Calculated properties

Calculations on ordered Cd₀.₅Zn₀.₅Al₁.₅In₀.₅O₄ (space group Cm, No. 8) with DFT (r2SCAN) yield a conduction-band effective mass of 0.30 m_0.

Calculations on Au₃Li₃HF₅ (space group Cm, No. 8) with DFT (r2SCAN) (remark: doubtful) yield a hole effective mass m_h* harmonically averaged over directions of 1.831 m_0.

Calculations on In₅AuSc (space group P4/mmm, No. 123) with DFT (PBEsol) yield an elastic stiffness constant C33 of 84.57 GPa, an elastic stiffness constant C44 of 6.11 GPa, a Poisson's ratio (Voigt–Reuss–Hill average) of 0.426, an isotropic aggregate V_P of 3.115 km s⁻¹, a polycrystalline transverse sound velocity of 1.117 km s⁻¹ and a θ_D^el of 133.1 K.

Calculations on TaScN₂O (space group Fmm2, No. 42) with hybrid DFT (HSE06) yield a theoretical energy gap of 2.55 eV.

With PET-OMat-S (machine-learned potential), we obtain for hexagonal Li3P (space group P63/mmc) a formation enthalpy of -0.72 eV per atom.

Calculations on BaSr3O8 (space group Imm2) with DFT (r2SCAN) yield an ε(0) of 6.9.

With DFT (r2SCAN), we obtain for Sr₄Ba₃O₇ (space group Immm, No. 71) (-3.6% uniaxial strain along [001], other dimensions held) a strain energy of 11.73 meV atom⁻¹ and a longitudinal stress in uniaxial tension (+) or compression (−) of -5.692 GPa.

With DFT (PBEsol), we obtain for GaV₄Ge (space group P4/mmm, No. 123) an elastic stiffness constant C33 of 308.8 GPa, an elastic stiffness constant C44 of 109.8 GPa, a Poisson's ratio (Voigt–Reuss–Hill average) of 0.289, an isotropic aggregate V_P of 6.507 km s⁻¹, a polycrystalline transverse sound velocity of 3.547 km s⁻¹ and a θ_D^el of 496.6 K.